First-principles data

Q: What does DFT (r2SCAN) give for a regular Al-O bond near the interface of orthorhombic HfO$_2$(100) on amorphous Al$_2$O$_3$ (1.1 Å into the amorphous Al2O3 from interface 1, total charge 0, reaction: Al-O + H2 → Al-H + H-O) (remark: one path at one site in one model; may include a change elsewhere in the stack; r2SCAN's zero-point terms may not suit the hybrids; not checked against measurements)?
A: The TS energy referenced to the separated reactants, neutral site and gas-phase H$_2$ is 2.62 eV.

Task: estimate the hybrid DFT (HSE06) result for a single oxygen vacancy near the interface between (100)-oriented orthorhombic Hf$_{0.5}$Zr$_{0.5}$O$_2$ and the amorphous Al$_2$O$_3$ beneath it (5.9 Å into the orthorhombic Hf0.5Zr0.5O2 from interface 1, total charge 0, reaction: among the atoms of the O vacancy + H2, a step that breaks Zr-H and Hf-H and forms Hf-H) (remark: one path at one site in one model; a more direct path may be much lower; a doubtful saddle; no saddle lies above both ends; not checked against measurements).
Answer: TS energy referenced to the separated reactants, neutral site and gas-phase H$_2$ -0.26 eV